First-principles data

Formula, Space group, Case, Method, Remark, Result
H₃O⁺-assisted cleavage of the Si–N bond by HF in water for the Si(CH₃)(OH)₂-NHSiH₃ cluster model of SiCN, -, "associative reaction path, 1 M etchant as a preformed complex, 3 added explicit waters", PBE0-D3(BJ)/SMD//B3LYP-D4, "this method missed its lab check; in ωB97M-V/SMD it lies below a neighboring minimum, so is no barrier from that side", "ΔG of TS2 vs. separated reactants (H transfer, 25 °C) -2.5 kJ mol⁻¹; Gibbs energy ΔG at 25 °C of transition state 3 (silicon–nitrogen bond cleavage accompanied by hydrogen transfer) referenced to infinitely separated reactants -1.0 kJ mol⁻¹"
BN, F-43m, "slip by 1/2[1-10] on (111), in the shuffle set, under 2% tensile biaxial strain in the plane", HSE06 on r2SCAN geometries, not checked against measurements, "unstable stacking energy, atoms relaxed laterally as well as along the fault normal 7299 mJ/m²"
RuCl₃ adsorbed on the Ru(0001) surface, -, -, r2SCAN+rVV10//rev-vdW-DF2, "the same calculation in rev-vdW-DF2 missed its lab check; some starts fell apart, so it may be short-lived", "adsorption energy E_ads (negative = bound) -5.27 eV; formation energy with Ru(s), HCl(g) and H₂(g) as reference states -2.92 eV"
In-Ga-O in the amorphous phase (In:Ga at. ratio 1:1), -, "O atom (bonded to 2 In and 1 Ga; 3.43 Å from the defect) at an O vacancy (charge +2; the missing O was bonded to 4 In; nearest metals In at 2.1 Å, In at 2.2 Å, In at 2.5 Å, In at 2.7 Å and Ga at 3.7 Å)", HSE06 on r2SCAN geometries, such values missed their lab check; a learned potential made the glass, electric quadrupole coupling constant C_Q of the O-17 nucleus 5.05 MHz
4H-silicon carbide, -, "germanium–vacancy complex (GeSi–VC), 4H polytype, charge +2, on the C site with 4 Si at 1.89 Å and the Si site with 4 C at 1.89 to 1.90 Å, atom: C with 3 Si at 1.87 to 1.91 Å and 1 Ge at 1.95 Å, 2.0 Å from the defect", DFT-r2SCAN, the vacancy's electrons may be shared out unevenly, QTAIM atomic charge of C in the ground state -2.40 e; shift in the QTAIM atomic charge of C from its value in the defect-free crystal 0.37 e
"IrF₃ adsorbate on IrSi(011) with Si termination, indexed with axes b < a < c", -, -, optB88-vdW//rev-vdW-DF2, "the same calculation in rev-vdW-DF2 missed its lab check on binding energies; some starts fell apart, so it may be short-lived", Gibbs free energy change on adsorption (harmonic) at 200 °C and 10 Pa -3.60 eV; Gibbs free energy change on adsorption (harmonic) at 300 °C and 10 Pa -3.31 eV; Gibbs free energy change on adsorption (harmonic) at 400 °C and 10 Pa -3.02 eV
diamond cubic Si, Fd-3m, "Sn on Si's site next to a vacancy of Si, in its lowest form at each charge", DFT-HSE06, the spin is unsure, "thermodynamic transition level ε(0/-1) relative to the valence band maximum at a hydrostatic volumetric strain of -1.5% 0.698 eV; thermodynamic transition level ε(0/-1) relative to the valence band maximum at a hydrostatic volumetric strain of +1.5% 0.711 eV; charge transition level ε(0/-1) relative to the VBM at -2% biaxial strain in the (001) plane, most favorable defect orientation 0.524 eV; charge transition level ε(0/-1) relative to the VBM at +2% biaxial strain in the (001) plane, most favorable defect orientation 0.508 eV; thermodynamic transition level (0/-1) relative to the valence band maximum, uniaxial stress along [110] giving -1% strain, energetically preferred orientation 0.617 eV; thermodynamic transition level (0/-1) relative to the valence band maximum, uniaxial stress along [110] giving +1% strain, energetically preferred orientation 0.636 eV"
Heusler Cu₂ZrAl, -, "(110) surface orientation, [11̄0] transport direction, no grain boundaries, purely diffuse surface scattering", r2SCAN + a Boltzmann size-effect model, not checked against measurements; its bulk resistivity comes from a calculation that missed its lab check, thin-film resistivity at 295 K and 5 nm thickness 31.0 μΩ·cm; thin-film resistivity at 295 K and 10 nm thickness 23.7 μΩ·cm; thin-film resistivity at 295 K and 20 nm thickness 20.1 μΩ·cm
Al₃O₃N with an amorphous structure, -, "reaction Al-N + H2O → Al-OH + H-N of one molecule with one Al-N bond, at one 1.78 Å bond picked as typical, with the attacked Al bonded to 2 O and 2 N, and the leaving N to 4 Al at angles of 94°, 110° and 116° to the bond, at the transition state", r2SCAN+rVV10, a learned potential made the glass; other bonds change too; the attacked bond doesn't fully break; a higher saddle may lie on the way, Bader effective charge of the Al being attacked 2.47 e; QTAIM charge of the leaving N atom -2.02 e; Bader charge q of the O from the incoming molecule -1.51 e; Bader charge on the transferred H atom 0.40 e
amorphous In-Ga-Zn oxide (In:Ga:Zn = 2:1:1), -, "In atom (neighbours O at 2.06, 2.14, 2.19, 2.28, 2.30 and 2.42 Å; nearest metal Zn at 3.03 Å), defect-free, quenched sample 4", DFT-r2SCAN, not checked against measurements; a learned potential made the glass, "In 1s binding energy shift in the initial-state approximation, relative to the In mean in the pristine film 0.21 eV"
LaAlO₃ with an amorphous structure, -, "reaction La-O + H2O → La-OH + H-O of one molecule with one La-O bond, one reaction site selected for a low transition state, bond length 2.5 Å, 6 O on the attacked La, 1 Al and 3 La on the leaving O, angles to that bond at O of 91°, 111° and 141°", r2SCAN+rVV10, "barely checked against measurements; a learned potential made the glass; other bonds change too; probably about 0.2 eV too low, to judge by coupled cluster on molecules; the search is unsure in glasses with a metal; next to no barrier is left with zero-point energy; the attacked bond doesn't fully break", Ea (from the molecule's lowest state next to the bond) 0.04 eV
gas-phase reaction NbO(NEt2)3 → NbO(NEt2)2 + NEt2, -, -, r2SCAN-D4//PBE0-D3(BJ), not checked against measurements, bond dissociation energy at 298 K (as an enthalpy) 326.4 kJ mol⁻¹
CCCC adsorbed on Al/Rh-terminated RhAl(110), -, -, optB88-vdW//rev-vdW-DF2, the same calculation in rev-vdW-DF2 missed its lab check, formation energy relative to CH₄(g) and H₂(g) 8.01 eV
the aqueous cleavage of the In-N bond of In(OH)2(H2O)-NH2 (a cluster model of InN) by HBr, -, "3 further explicit waters, etchant at 1 mol/L, its parts already together, a path on which the metal first binds the new group", LC-ωPBE-D3(BJ)/SMD//B3LYP-D4, this method missed its lab check; includes the metal's uptake of water; the metal may hold too few waters, "ΔG(separated reactants → reactant complex) at 25 °C -48.1 kJ mol⁻¹; relative Gibbs energy of TS1 (In-Br formation, 25 °C, separated reactants taken as zero) -38.7 kJ mol⁻¹; ΔG(INT) relative to isolated reactants (bond unbroken, new metal-bound group other than H₂O, T = 25 °C) -65.7 kJ mol⁻¹; G_rel(TS2) at 25 °C (In–N bond rupture, isolated reactants = 0) -21.9 kJ mol⁻¹; ΔG of the product complex vs. separated reactants (25 °C) -50.6 kJ mol⁻¹"
a-SiO₂ with 4.1 OH/nm², -, "etch step (*O)2SiF(OH) + HF(g) → (*O)SiF2(OH) + *OH (HF breaking the Si-O back bond), bonded neighbors of one Si in the initial state: F (1.59 Å), O (1.59 Å), O (1.61 Å), O (1.63 Å), lateral cell area 1.45 nm²", ωB97M-V//r2SCAN+rVV10 with a CCSD(T) cluster correction, "not checked against measurements; one patch of a glass that a learned potential made; one site of one small amorphous model; the reference surface relaxed to a lower form; the surface is metastable, as it has a lower form", reactant adsorption energy before reaction (negative means binding) -0.69 eV; ΔE_rxn (separated reactants → product) -0.34 eV
"CH₂CNH adsorption on Ni-terminated δ-Ni₂Si(100), axes ordered b < a < c", -, -, optB88-vdW//rev-vdW-DF2, the same calculation in rev-vdW-DF2 missed its lab check on binding energies, Gibbs free energy change on adsorption (harmonic) at 200 °C and 10 Pa -0.58 eV; Gibbs free energy change on adsorption (harmonic) at 300 °C and 10 Pa -0.30 eV; Gibbs free energy change on adsorption (harmonic) at 400 °C and 10 Pa -0.03 eV